Calculated properties

Task: estimate the HSE result for triclinic C₂₀H₂₆N₄O₆ (P-1).
Answer: computed bandgap 4.32 eV

Task: estimate the r²SCAN result for cubic IrNbRuZn (F-43m).
Answer: Nb-4d N(E_F) per eV per Nb atom 0.057, Ru-4d N(E_F) per eV per Ru atom 0.084, Ir-5d N(E_F) per eV per Ir atom 0.067 and Zn-3d N(E_F) per eV per Zn atom 0.002

Task: estimate the r2SCAN+rVV10 result for rhombohedral ordered CdTe₀.₈S₀.₂ (R3m).
Answer: number of electrons in occupied 4d states per Cd atom 10, band center ε_4d − E_VBM of occupied Cd states -8.40 eV, number of electrons in occupied 5s states per Te atom 1.9, band center ε_5s − E_VBM of occupied Te states -10.87 eV, number of electrons in occupied 5p states per Te atom 5.1 and band center ε_5p − E_VBM of occupied Te states -2.08 eV

Experiment gives Fe2C (phase not stated) a formation enthalpy of 20.6 kJ/mol (298 K).
Q: What does r²SCAN give for Fe2C (P-31m)?
A: The heat of formation is 0.20 eV atom⁻¹.

Q: What does r²SCAN give for orthorhombic KNa₂NpO₅ (Immm)?
A: The principal EFG component V_zz at the K site is 2.48 ×10²¹ V/m², the K quadrupolar asymmetry parameter η_Q is 0.07, the magnitude of the K quadrupole coupling constant is 3.62 MHz, the highest NQR transition frequency for K is 1.81 MHz, the principal EFG component V_zz at the Na site is 1.35 ×10²¹ V/m² and the Na quadrupolar asymmetry parameter η_Q is 0.75.

Task: estimate the r²SCAN result for Y4BiSeS2 (P2/m).
Answer: average volume per atom 24.3 A^3/atom

Q: What does r2SCAN+rVV10 give for monoclinic C₆H₈N₂O₄ (P2₁/c)?
A: The CBM effective mass is 7.20 m0.

Q: What does GW (G₀W₀@r2SCAN) give for monoclinic Ag₂SiTe₃ (Cc)?
A: The computed minimum direct band gap is 1.16 eV, the Z_VBM is 0.74, the Z factor at the conduction band edge is 0.75, the computed E_g (with SOC) is 1.02 eV and the computed smallest direct gap including spin–orbit coupling (SOC) is 1.02 eV.

Task: estimate the r2SCAN with spin–orbit coupling result for monoclinic Cl₄CsLiSr (P2₁/m).
Answer: spin-orbit-induced spin splitting in the valence band 0.00 meV, linear spin-splitting coefficient for holes 0.00 eV Å, spin splitting of the conduction band 0.00 meV and conduction-band spin-splitting coefficient α 0.00 eV Å

Task: estimate the HSE result for monoclinic C₁₂H₈CoN₄ (C2/c).
Answer: computed bandgap 3.68 eV

Task: estimate the r²SCAN result for tetragonal Ba₂O₄Sb (I4/mmm).
Answer: K_0 105 GPa

Q: What does HSE give for monoclinic Ge₂P₂S₆ (Pc)?
A: The computed minimum direct band gap is 2.95 eV and the computed E_g (with SOC) is 2.88 eV.